{"compound": "Cu2SrO2", "space_group": "I41/amd, #141", "system": "point defect Se_O, 1 out of 20", "method": "DFT-r2SCAN", "computed widest gap near the Fermi level [eV]": 1.869, "computed gap between filled and empty levels [eV]": 1.869, "measured": "Cu2SrO2 (I41/amd): band gap = 3.2 eV (p-type)"}
{"compound": "Pb3MgS3Se(010) surface", "space_group": "Cm, #8", "system": "4.1 Å thick film", "method": "DFT (LDA)", "computed band gap [eV]": 2.09}
{"compound": "InAg4Au", "space_group": "P-1, #2", "method": "vdW-DF2", "computed band gap [eV]": 0.00}
{"compound": "In3Sc10Te3", "space_group": "P-62m, #189", "system": "neutral point defect V_Sc (next to 3 In, 10 Sc and 2 Te), 32 atoms per supercell, pure elements as reference", "method": "DFT-PBEsol", "defect formation energy [eV]": 2.53}
{"compound": "AuNb4", "space_group": "C2/m, #12", "method": "DFT-PBEsol", "bulk modulus [GPa]": 187}
{"compound": "BaPbF6", "space_group": "R-3", "method": "PET-MAD-S 1.6 (machine-learned potential)", "shear modulus (Hill average) [GPa]": 22.99, "Young's modulus (Hill average) [GPa]": 58.24, "elastic constant C11 [GPa]": 78.68, "elastic constant C12 [GPa]": 23.48, "elastic constant C13 [GPa]": 15.19, "elastic constant C33 [GPa]": 112.1}
{"compound": "InAg(10-10) surface", "space_group": "P6/mmm, #191", "system": "18.1 Å thick film", "method": "DFT-HSE06", "density of states within about 0.2 eV of the Fermi level [states/eV per atom]": 0.351}
{"compound": "Al16Pt7Ti6", "space_group": "Fm-3m, #225", "method": "DFT (LDA)", "density of states within about 0.4 eV of the Fermi level [states/eV per atom]": 0.342}
{"compound": "A15 Mo3Pt", "space_group": "Pm-3n", "system": "Pd substituting for Mo, 8.33% Pd", "method": "DFT-r2SCAN", "remark": "doubtful", "density of states within about 0.4 eV of the Fermi level [states/eV per atom]": 0.810}
{"compound": "SrIrZnO5", "space_group": "C2/c", "system": "neutral Ir-on-Zn antisite, 32-atom cell, from the pure elements", "method": "DFT (LDA)", "remark": "doubtful: it includes the strain energy of another functional's geometry", "defect formation energy [eV]": 2.21}
{"compound": "SnGe7SeTe7", "space_group": "P1", "method": "DFT-r2SCAN", "computed widest gap near the Fermi level [eV]": 0.314, "computed gap between filled and empty levels [eV]": 0.314}
{"compound": "Ca3Zn9In2Ga", "space_group": "Fmm2", "method": "optB88-vdW", "remark": "doubtful: it includes the strain energy of another functional's geometry", "energy of mixing from CaZn3Ga and CaZn3In in the I4mm structure [meV/atom]": 1.779}
{"compound": "Ni5CuPt4Ir4", "space_group": "P-1, #2", "method": "HISS", "density of states within about 0.4 eV of the Fermi level [states/eV per atom]": 0.431, "spin polarisation near the Fermi level [%]": -5.65, "largest spin moment on one atom [μB]": 1.391}
{"compound": "YFe2Ga2C", "space_group": "P4/mmm", "system": "neutral Ga-on-Fe antisite, 24-atom cell", "method": "DFT-PBEsol", "density of states within about 0.4 eV of the Fermi level [states/eV per atom]": 0.611}
{"compound": "MgSnO2", "space_group": "Pmm2", "system": "sheet, 1 layer", "method": "DFT-HSE06", "computed smallest direct gap [eV]": 3.234}
{"compound": "NiPt2Fe", "space_group": "P4/mmm, #123", "system": "point defect Cd_Ni, Cd doping level: 25%", "method": "DFT-r2SCAN", "density of states within about 0.4 eV of the Fermi level [states/eV per atom]": 0.638, "spin polarisation near the Fermi level [%]": -57.70, "net spin moment of the cell [μB]": 19.41, "largest spin moment on one atom [μB]": 3.491}